r2SCAN gives NbPd14Sb (P4/mmm) a d_NN(Nb–Pd) of 2.74 Å, a Pd–Pd nearest-neighbor distance of 2.76 Å and a d_NN(Pd–Sb) of 2.77 Å.

r2SCAN predicts that tetragonal Ir4TaLa2Ge3 (P-4m2) has a d_NN(Ir–Ge) of 2.51 Å, a d_NN(Ta–Ir) of 2.57 Å and a d_NN(La–Ge) of 3.24 Å.

r2SCAN gives cubic Ga2Sr6N (Fm-3m) a d_NN(Sr–N) of 2.53 Å and a d_NN(Sr–Ga) of 3.74 Å.

r2SCAN gives tetragonal Ru5CoHf2B2 (P4/mbm) a d_NN(Ru–B) of 2.19 Å, a d_NN(Co–Ru) of 2.58 Å and a d_NN(Hf–B) of 2.61 Å.

r2SCAN predicts that rhombohedral Zn3Au3Y (R-3) has a d_NN(Au–Zn) of 2.62 Å and a d_NN(Y–Au) of 2.93 Å.

r2SCAN gives WPd14Cu (P4/mmm) a d_NN(W–Pd) of 2.68 Å, a Pd–Pd nearest-neighbor distance of 2.69 Å and a d_NN(Pd–Cu) of 2.70 Å.

r2SCAN+U predicts that rhombohedral RhCo5O8 (R-3m) has a d_NN(Co–O) of 1.92 Å and a d_NN(Rh–O) of 2.02 Å.

r2SCAN+rVV10 predicts that trigonal HfNaRbBr6 (P-31c) has a d_NN(Hf–Br) of 2.62 Å, a d_NN(Na–Br) of 2.92 Å and a d_NN(Rb–Br) of 3.36 Å.

r2SCAN+rVV10 gives monoclinic ZrCaRb2Se4 (P2/m) a d_NN(Zr–Se) of 2.69 Å, a d_NN(Ca–Se) of 2.92 Å and a d_NN(Rb–Se) of 3.30 Å.

r2SCAN gives rhombohedral PtRu3Sc4 (R-3m) a d_NN(Sc–Ru) of 2.72 Å and a d_NN(Sc–Pt) of 2.80 Å.

r2SCAN predicts that Mg5In5Ga2 (C2/m) has a d_NN(Mg–Ga) of 2.99 Å, a d_NN(In–Ga) of 3.05 Å and a d_NN(Mg–In) of 3.05 Å.

r2SCAN+rVV10 gives orthorhombic ReAg3Br8 (C222) a d_NN(Re–Br) of 2.51 Å and a d_NN(Ag–Br) of 2.65 Å.